Calculated properties

According to PBEsol, Ba₃SrPt₄Te₄ (C2/m, no. 12) has an average volume per atom of 27.5 Å3/atom.